Calculations on the 24 Ga atoms in InGaZnO₄ quenched into the amorphous state at 3 K ps⁻¹ (defect-free, quenched sample 2) with LAK on r2SCAN geometries (remark: such values missed their lab check; a learned potential made the glass) yield a mean size of the quadrupole coupling C_Q of ⁷¹Ga (over all) of 17.6 MHz, a mean size of the quadrupole coupling C_Q of ⁷¹Ga (over the 21 bonded to 4 O) of 17.2 MHz and a mean size of the quadrupole coupling C_Q of ⁷¹Ga (over the 3 bonded to 5 O) of 20.3 MHz.